Computed values

one Nb atom on free-standing monolayer 1T-SnS2 with one S vacancy in the upper face
functional: HSE06+rVV10 on r2SCAN+rVV10 geometries
remark: not checked against measurements; may not be converged; a trap on the path costs more to leave; from below, a trap on the path costs more to leave
permeation barrier through the sheet from the upper side, relative to the adsorption site where the atom lands: 0.24 eV
ΔE‡ for upward passage through the sheet, relative to the landing site on the lower face: 0.96 eV

one Sr atom on free-standing monolayer 1H-MoSe2 with one Se vacancy in the upper face
functional: rev-vdW-DF2 on r2SCAN+rVV10 geometries
remark: not checked against measurements; assumes that the spin changes freely
permeation barrier through the sheet from the upper side, relative to the adsorption site where the atom lands: 6.50 eV
ΔE‡ for upward passage through the sheet, relative to the landing site on the lower face: 4.86 eV

one F atom on free-standing graphene with a Stone-Wales defect
functional: HSE06-D3(BJ) on r2SCAN+rVV10 geometries
remark: r2SCAN+rVV10 missed the one such barrier measured; bonds of the sheet break open; the atom probably desorbs more easily than it passes; partly strain, at r2SCAN+rVV10's lattice constant
barrier to cross the sheet from the site where it first adsorbs: 5.70 eV

one In atom adsorbed on 4% biaxially tensile-strained free-standing pristine monolayer h-BN
functional: HSE06+rVV10 on r2SCAN+rVV10 geometries
remark: not checked against measurements
activation energy for penetration of the sheet from the site where it lands: 7.84 eV